DFT results

| Formula | Symmetry | System | Functional | Result |
|---|---|---|---|---|
| wurtzite-stannite Cu2HgGeS4 | Pmn21 | at 8 GPa | DFT-HSE06 | longest center-to-vertex distance in the Ge coordination polyhedron 2.192 angstrom; volume change -8.660 % |
| monoclinic PtGe6S2Se5 | C2/m | at p = 1 GPa | DFT-PBEsol | longest center-to-vertex distance in the Ge coordination polyhedron 2.962 angstrom; volume change -2.121 % |
| monoclinic GeSi13 | Cm | -0.8% strain applied along the [010] axis | DFT-r2SCAN | longest center-to-vertex distance in the Ge coordination polyhedron 2.397 angstrom; mean transverse strain ε_trans 0.159 % |
| orthorhombic SnGeO4 | Cmmm | biaxially strained by +1.2% in the (100) plane | DFT-r2SCAN | longest center-to-vertex distance in the Ge coordination polyhedron 1.964 angstrom; ε⊥ (normal to the (100) plane) -0.542 % |
| orthorhombic MnGeO2 | Cmc21 | - | r²SCAN+rVV10 | longest center-to-vertex distance in the Ge coordination polyhedron 1.902 angstrom |
| monoclinic Pt2Ta3ZrGe4 | Cm | -0.5% strain applied along the [001] axis | DFT-r2SCAN | longest center-to-vertex distance in the Ge coordination polyhedron 2.931 angstrom; mean transverse strain ε_trans 0.180 % |
| orthorhombic NiSrGe2 | Cmcm | biaxially strained by -2.4% in the (010) plane | DFT-r2SCAN | longest center-to-vertex distance in the Ge coordination polyhedron 2.525 angstrom; ε⊥ (normal to the (010) plane) 2.161 % |
| Rh5Ge | C2/m | at 3 GPa | DFT-r2SCAN | longest center-to-vertex distance in the Ge coordination polyhedron 2.700 angstrom; volume change -1.131 % |
| orthorhombic dicobalt germanide | Pnma | -1.6% strain applied along the [010] axis | DFT-PBEsol | longest center-to-vertex distance in the Ge coordination polyhedron 2.648 angstrom; mean transverse strain ε_trans 0.505 % |
| orthorhombic Ti3ZrGe2 | Fmm2 | - | DFT-r2SCAN | longest center-to-vertex distance in the Ge coordination polyhedron 2.761 angstrom |
| orthorhombic Ge2N2O | Cmc21 | - | DFT-PBEsol | longest center-to-vertex distance in the Ge coordination polyhedron 1.836 angstrom |
| monoclinic Sn3Ge7Si2 | Cm | biaxially strained by +1% in the (010) plane | DFT-r2SCAN | longest center-to-vertex distance in the Ge coordination polyhedron 2.678 angstrom; ε⊥ (normal to the (010) plane) -0.460 % |
| monoclinic GeSe3 | P21/m | biaxially strained by -1.6% in the (001) plane | r²SCAN+rVV10 | longest center-to-vertex distance in the Ge coordination polyhedron 2.996 angstrom |
| orthorhombic AuCs3Ge4 | Pmmn | -0.5% strain applied along the [010] axis | DFT-r2SCAN | longest center-to-vertex distance in the Ge coordination polyhedron 2.737 angstrom; mean transverse strain ε_trans 0.100 % |
| orthorhombic SnGe2SiO8 | Cmmm | -1.6% strain applied along the [010] axis | DFT-r2SCAN | longest center-to-vertex distance in the Ge coordination polyhedron 1.906 angstrom; mean transverse strain ε_trans 0.182 % |
| orthorhombic Ni3Co3GeSi5 | Pmm2 | biaxially strained by -1.5% in the (001) plane | DFT-PBEsol | longest center-to-vertex distance in the Ge coordination polyhedron 2.821 angstrom; ε⊥ (normal to the (001) plane) 0.988 % |